{"compound": "triclinic Zr11VO24", "space_group": "#1", "method": "r²SCAN+U and HSE06", "highest LO frequency of the IR-active modes [cm⁻¹]": 825}